| formula | space group | system | method | result | lab value |
|---|---|---|---|---|---|
| Cu3CSe | Pmmm | uniaxial strain ∥ [100]: +1.5% | DFT-PBE | a 2.832 Å; lattice parameter b 3.834 Å; c-axis lattice parameter 6.461 Å; ρ_calc 6.665 g/cm^3; mean NN distance 2.096 Å; d_min(Cu–first shell) 1.917 Å | - |
| NbO2 | I41/amd | -0.5% uniaxial strain along [110] | DFT (r2SCAN) | a 4.009 Å; c-axis lattice parameter 8.807 Å; ρ_calc 5.861 g/cm^3; mean NN distance 2.005 Å; d_min(O–first shell) 2.005 Å; longest O bond length in the first coordination shell 2.152 Å | unstrained NbO2 (tetragonal, I41/a): density 5.9 g/cm³ (theoretical density) |
| ordered W0.25Mo0.75Se0.75Te1.25 | Pm | - | r²SCAN+D3(BJ) | a 6.088 Å; lattice parameter b 3.415 Å; c-axis lattice parameter 13.76 Å; ρ_calc 7.814 g/cm^3; mean NN distance 2.655 Å; conventional unit-cell parameter β 90.46 deg | - |
| cristobalite-type BAsO4 | I-4 | biaxially strained by +1% in the (110) plane | DFT-PBEsol | a 4.531 Å; c-axis lattice parameter 6.877 Å; ρ_calc 3.522 g/cm^3; mean NN distance 1.514 Å; d_min(B–first shell) 1.475 Å; longest B bond length in the first coordination shell 1.475 Å | unstrained BAsO4 (I-4): a = 4.458, c = 6.796 Å; unstrained BAsO4 (tetragonal, I-4): density 3.642 g/cm³ (calculated from X-ray cell) |
| In2YAl3N6 | Cm | biaxially strained by -0.5% in the (001) plane | DFT-PBEsol | a 12.28 Å; lattice parameter b 3.327 Å; c-axis lattice parameter 7.871 Å; ρ_calc 5.140 g/cm^3; mean NN distance 1.958 Å; d_min(Y–first shell) 2.158 Å | - |
| Sc2AlN3 | Immm | - | DFT (r2SCAN) | a 3.067 Å; lattice parameter b 4.436 Å; c-axis lattice parameter 9.191 Å; ρ_calc 4.220 g/cm^3; mean NN distance 2.129 Å; d_min(Sc–first shell) 2.164 Å | - |
| CaAgMnF6 | C2/c | - | PBE+U | a 5.809 Å; lattice parameter b 9.735 Å; c-axis lattice parameter 9.577 Å; conventional unit-cell parameter β 92.70 deg | - |
| hexagonal YAlO3 | - | biaxially strained by +4.5% in the (11-20) plane | DFT-PBE | a 3.563 Å; c-axis lattice parameter 11.98 Å; ρ_calc 4.316 g/cm^3; mean NN distance 1.979 Å; d_min(O–first shell) 1.885 Å; longest O bond length in the first coordination shell 2.134 Å | unstrained YAlO3 ((1,0)-type, P63/mmc): a = 3.68, c = 10.52 Å; unstrained YAlO3 (perovskite, Pnma): density 5.35 g/cm³ (from unit-cell volume) |
| Mg6S4TeSe | P3 | biaxially strained by -2.4% in the (0001) plane | DFT-PBEsol | a 7.006 Å; c-axis lattice parameter 6.789 Å; ρ_calc 2.766 g/cm^3; mean NN distance 2.461 Å; d_min(Te–first shell) 2.715 Å; longest Te bond length in the first coordination shell 2.785 Å | - |
| PdCo3GeSi3 | R3 | biaxially strained by +1% in the (0001) plane | DFT-PBE | a 6.513 Å; c-axis lattice parameter 8.023 Å; ρ_calc 7.438 g/cm^3; mean NN distance 2.363 Å; d_min(Pd–first shell) 2.464 Å; longest Pd bond length in the first coordination shell 2.871 Å | - |
| AgCuIn | P3m1 | - | DFT-PBE | a 4.555 Å; c-axis lattice parameter 2.947 Å; ρ_calc 8.976 g/cm^3; mean NN distance 2.749 Å | - |
| SrCd3F8 | Pm-3m | 2 GPa | DFT-PBEsol | a 5.455 Å; ρ_calc 5.902 g/cm^3; mean NN distance 2.349 Å; d_min(F–first shell) 2.342 Å; longest F bond length in the first coordination shell 2.800 Å; volume strain εV -1.900 % | - |
| BiPN2Cl4 | Cm | - | PBE+D3(BJ) | a 6.620 Å; lattice parameter b 11.34 Å; c-axis lattice parameter 5.337 Å; ρ_calc 3.397 g/cm^3; mean NN distance 1.978 Å; conventional unit-cell parameter β 90.97 deg | - |
| W3Mo3Co7 | R3m | - | DFT-PBEsol | a 4.688 Å; c-axis lattice parameter 25.29 Å; ρ_calc 12.96 g/cm^3; mean NN distance 2.461 Å | - |
| Li2Cr3NbO8 | Cc | - | PBE+U | a 5.951 Å; lattice parameter b 10.34 Å; c-axis lattice parameter 9.646 Å; conventional unit-cell parameter β 90.00 deg | - |
| ordered Ge2.5Si0.5N4 | R-3m | - | DFT-PBE | a 5.818 Å; c-axis lattice parameter 14.23 Å; ρ_calc 6.011 g/cm^3; mean NN distance 1.925 Å | - |
| TaV2MoCN3 | P3m1 | -1.2% biaxial strain in the (0001) plane | DFT-PBE | a 2.815 Å; c-axis lattice parameter 11.15 Å; ρ_calc 9.398 g/cm^3; mean NN distance 2.107 Å; d_min(Mo–first shell) 2.160 Å; longest Mo bond length in the first coordination shell 2.192 Å | - |
| TaReMo2P4 | Pmm2 | biaxially strained by -2% in the (001) plane | DFT-PBE | a 3.134 Å; lattice parameter b 3.189 Å; c-axis lattice parameter 11.58 Å; ρ_calc 9.798 g/cm^3; mean NN distance 2.444 Å; d_min(P–first shell) 2.434 Å | - |
| AlNbO4 | P-4m2 | - | DFT-PBEsol | a 3.377 Å; c-axis lattice parameter 5.118 Å; ρ_calc 5.232 g/cm^3; mean NN distance 1.901 Å | - |
| Fe5CoB6 | Amm2 | - | DFT-PBE | a 8.905 Å; lattice parameter b 2.886 Å; c-axis lattice parameter 7.434 Å; ρ_calc 7.006 g/cm^3; mean NN distance 1.969 Å; d_min(Fe–first shell) 2.113 Å | - |
| IrNi3Ge2Si2 | Pm | - | DFT-PBE | a 5.347 Å; lattice parameter b 3.439 Å; c-axis lattice parameter 5.923 Å; ρ_calc 8.686 g/cm^3; mean NN distance 2.345 Å; conventional unit-cell parameter β 90.02 deg | - |
| L12 Fe3Ni | Pm-3m | -2.4% biaxial strain in the (111) plane | DFT-PBEsol | a 3.438 Å; ρ_calc 9.253 g/cm^3; mean NN distance 2.404 Å; d_min(Fe–first shell) 2.404 Å; longest Fe bond length in the first coordination shell 2.457 Å; out-of-plane strain normal to (111) 0.838 % | - |
| TiSeO4 | P2/m | at 7.5 GPa | DFT-PBEsol | a 4.597 Å; lattice parameter b 3.000 Å; c-axis lattice parameter 4.588 Å; ρ_calc 5.008 g/cm^3; mean NN distance 1.951 Å; average distance from the Ti site to its 6 nearest neighbors 1.948 Å | - |
| AgNiAsCl | R3m | 20 GPa | DFT-PBEsol | a 2.980 Å; c-axis lattice parameter 22.50 Å; ρ_calc 7.975 g/cm^3; mean NN distance 2.317 Å; d_min(As–first shell) 2.261 Å; longest As bond length in the first coordination shell 2.385 Å | - |